First-principles data

FrTa(PO$_{4}$)$_{2}$ (C2/m, no. 12) / r2SCAN / hole mass (along b) 2.3 m_e / hole mass (at 5° from the normal to the ab plane) 8.3 m_e / hole mass (at 5° from a) 17 m_e
C$_{4}$H$_{8}$N$_{2}$OS (P2$_{1}$/c, no. 14) / r2SCAN+rVV10 / hole mass (along b) 11 m_e / hole mass (along c) 12 m_e
TlBS$_{2}$ (R-3m, no. 166) / r2SCAN / hole mass (in the ab plane) 2.1 m_e / hole mass (along c) 3.5 m_e
C$_{4}$H$_{8}$CuN$_{2}$O$_{4}$ (P2$_{1}$/c, no. 14) / r2SCAN+rVV10 / hole mass (along b) 6.0 m_e / hole mass (along [10−1]) 21 m_e
Tl$_{3}$Er$_{2}$SbS$_{6}$ (C2/m, no. 12) / r2SCAN+rVV10 / hole mass (at 7° from the normal to the ab plane) 0.35 m_e / hole mass (across that direction) 0.66 m_e
PbZrO$_{3}$ (P2$_{1}$/c, no. 14) / r2SCAN / hole mass (at 19° from the normal to the bc plane) 2.1 m_e / hole mass (at 19° from c) 3.1 m_e / hole mass (along b) 6.1 m_e
ordered Li$_{2}$Se$_{0.5}$S$_{0.5}$ (P4/mmm, no. 123) / r2SCAN / hole mass (in the ab plane) 0.98 m_e / hole mass (along c) 1.2 m_e
Li6OF4 (Cmcm) / r2SCAN / hole mass (along a) 0.58 m_e
BaCu$_{2}$SnSe$_{4}$ (I222, no. 23) / r2SCAN+rVV10 / hole mass (along b) 0.38 m_e / hole mass (along c) 0.68 m_e / hole mass (along a) 1.1 m_e
KCo$_{3}$Fe(PO$_{4}$)$_{3}$ (Pnnm, no. 58) / r2SCAN+U / hole mass (along c) 33 m_e
ordered SiSe$_{0.5}$S$_{1.5}$ (Cm, no. 8) / r2SCAN+rVV10 / hole mass (along b) 1.2 m_e / hole mass (at 5° from c) 1.4 m_e / hole mass (at 5° from the normal to the bc plane) 7.5 m_e
Cd$_{2}$Si$_{2}$AsP$_{3}$ (C2, no. 5) / r2SCAN / hole mass (at 30° from the normal to the bc plane) 0.22 m_e / hole mass (along b) 0.51 m_e / hole mass (at 30° from c) 0.78 m_e
NaLiMgSe$_{2}$ (P3m1, no. 156) / r2SCAN / hole mass (in the ab plane) 1.1 m_e / hole mass (along c) 13 m_e
α-NH$_{4}$B$_{5}$O$_{6}$(OH)$_{4}$·2H$_{2}$O / r2SCAN+rVV10 / hole mass (along a) 14 m_e / hole mass (along c) 22 m_e / hole mass (along b) 24 m_e
RbScCr2O8 (Pnma) / r2SCAN / hole mass (along b) 3.2 m_e / hole mass (along c) 44 m_e
parapierrotite (TlSb$_{5}$S$_{8}$) / r2SCAN+rVV10 / hole mass (at 18° from the normal to the bc plane) 2.2 m_e / hole mass (along b) 7.5 m_e / hole mass (at 18° from c) 9.1 m_e
NiCoO3 (P-1) / r2SCAN+U / hole mass (at 13° from [01−1]) 2.3 m_e / hole mass (at 12° from [011]) 2.8 m_e / hole mass (at 12° from the normal to the bc plane) 4.9 m_e
InAl$_{11}$O$_{17}$ (P6$_{3}$/mmc, no. 194) / r2SCAN / hole mass (in the ab plane) 3.1 m_e
CsCaH2F (P4/mmm) / r2SCAN / hole mass (in the ab plane) 0.91 m_e / hole mass (along c) 1.0 m_e
Na$_{4}$SbO$_{5}$ (I4, no. 79) / r2SCAN / hole mass (in the ab plane) 3.6 m_e / hole mass (along c) 4.6 m_e
Pr$_{2}$ScRhO$_{6}$ (P2$_{1}$/c, no. 14) / r2SCAN / hole mass (along b) 3.6 m_e / hole mass (at 16° from the normal to the ab plane) 3.8 m_e / hole mass (at 16° from a) 4.3 m_e
Ba$_{4}$BiTe$_{2}$Br (I4/mmm, no. 139) / r2SCAN+rVV10 / hole mass (in the ab plane) 0.36 m_e / hole mass (along c) 0.74 m_e
SbSeI (Pnma, no. 62) / r2SCAN+rVV10 / hole mass (along c) 0.93 m_e / hole mass (along b) 1.4 m_e / hole mass (along a) 1.5 m_e
K$_{3}$(S$_{2}$O$_{7}$)(HSO$_{4}$) (P2$_{1}$/c, no. 14) / r2SCAN / hole mass (along b) 18 m_e
AuAlBr3Cl (P1) / r2SCAN+rVV10 / hole mass (at 5° from c) 0.43 m_e / hole mass (at 4° from [1−10]) 2.7 m_e / hole mass (at 24° from [11−1]) 4.1 m_e
PuI$_{2}$Cl (Immm, no. 71) / r2SCAN+rVV10 / hole mass (along b) 5.0 m_e / hole mass (along a) 19 m_e
BiZnCoO$_{5}$ (P2$_{1}$/c, no. 14) / r2SCAN+U / hole mass (along b) 5.7 m_e / hole mass (along c) 8.2 m_e / hole mass (normal to the bc plane) 45 m_e
YTiTaO$_{6}$ (P-31c, no. 163) / r2SCAN / hole mass (in the ab plane) 4.2 m_e / hole mass (along c) 1.6 m_e
K3Y2AcO6 (C2/m) / r2SCAN / hole mass (along b) 1.9 m_e / hole mass (at 3° from the normal to the ab plane) 2.1 m_e / hole mass (at 3° from a) 10 m_e
C$_{4}$H$_{9}$Br$_{2}$NO$_{2}$Pb$_{2}$ (P-1, no. 2) / r2SCAN+rVV10 / hole mass (at 24° from [011]) 1.0 m_e / hole mass (at 17° from a) 1.6 m_e / hole mass (at 12° from [11−1]) 1.8 m_e
Ag$_{2}$CO$_{3}$ (P31c, no. 159) / r2SCAN / hole mass (in the ab plane) 1.2 m_e / hole mass (along c) 3.1 m_e
I-AuBr (I41/amd) / r2SCAN+rVV10 / hole mass (in the ab plane) 2.8 m_e / hole mass (along c) 0.28 m_e